Calculations on Ni(111) on Sr2TiO4(001) (K2NiF4 structure) with r2SCAN+rVV10 yield an interfacial distance of 2.40 Å.

With r2SCAN+rVV10, we obtain for Ag(111) on ZrO2(100) (polar orthorhombic hafnia structure) an interfacial distance of 2.19 Å.

Calculations on Ba(110) on BeO(10−10) (wurtzite structure) with r2SCAN+rVV10 yield an interfacial distance of 2.60 Å.

With r2SCAN+rVV10, we obtain for Ag (001) deposited on Hf-terminated SrHfO3 (101) an interfacial distance of 2.29 Å.

With r2SCAN+rVV10, we obtain for Ag (111) deposited on Cu2O (111) an interfacial distance of 1.94 Å.

With r2SCAN+rVV10, we obtain for Ag (001) deposited on BaSO4 (100) an interfacial distance of 1.96 Å.

Calculations on Ru(0001) on SiO2(111) (α-cristobalite structure) with r2SCAN+rVV10 yield an interfacial distance of 2.00 Å.

Calculations on Pb (111) deposited on BaWO4 (001) with r2SCAN+rVV10 yield an interfacial distance of 2.97 Å.

Calculations on Cr (110) deposited on anatase-structured TiO2 (001) with r2SCAN+rVV10 yield an interfacial distance of 1.37 Å.

With r2SCAN+rVV10, we obtain for Tl (0001) deposited on ZnWO4 (010) an interfacial distance of 2.61 Å.

With r2SCAN+rVV10, we obtain for Hf (0001) deposited on Hf-terminated SrHfO3 (010) an interfacial distance of 1.45 Å.

With r2SCAN+rVV10, we obtain for Pt (111) deposited on BaO-terminated BaSnO3 (001) an interfacial distance of 2.51 Å.

Calculations on Re (0001) deposited on Sr-terminated SrHfO3 (010) with r2SCAN+rVV10 yield an interfacial distance of 2.52 Å.

With r2SCAN+rVV10, we obtain for Pt (001) deposited on NaTaO3 (120) an interfacial distance of 1.92 Å.

With r2SCAN+rVV10, we obtain for Cu (111) deposited on Bi2O3 (−101) an interfacial distance of 1.76 Å.

Calculations on Ni (001) deposited on rutile-structured GeO2 (101) with r2SCAN+rVV10 yield an interfacial distance of 1.32 Å.

Calculations on Sn(100) on Al2O3(100) (β-gallia structure) with r2SCAN+rVV10 yield an interfacial distance of 3.35 Å.

Calculations on Mo(110) on Hf-ended SrHfO3(101) (orthorhombic perovskite structure) with r2SCAN+rVV10 yield an interfacial distance of 1.82 Å.

With r2SCAN+rVV10, we obtain for Fe (110) deposited on BeO (10−10) an interfacial distance of 2.16 Å.

Calculations on CuAu (101) deposited on CaWO4 (001) with r2SCAN+rVV10 yield an interfacial distance of 2.37 Å.

With r2SCAN+rVV10, we obtain for Ru (0001) deposited on LiCl (001) an interfacial distance of 2.75 Å.

With r2SCAN+rVV10, we obtain for Sb (0001) deposited on tetragonal zirconia-structured HfO2 (001) an interfacial distance of 2.67 Å.

With r2SCAN+rVV10, we obtain for Sn (100) deposited on LaInO3 (100) an interfacial distance of 2.05 Å.

With r2SCAN+rVV10, we obtain for Pt(111) on WO3(001) (monoclinic tungsten trioxide structure) an interfacial distance of 1.95 Å.